crystal & system & theory & remark & E_B of occupied level 7 (numbered from the HOMO, degenerate levels grouped) [eV] & E_B of occupied level 8 (numbered from the HOMO, degenerate levels grouped) [eV] \\
\hline
gaseous SiMeCl & name: chloro(methyl)silicon & G0W0@ωB97X-D3(BJ)//ωB97X-D3(BJ) & not checked against measurements & 22.9 & 25.1 \\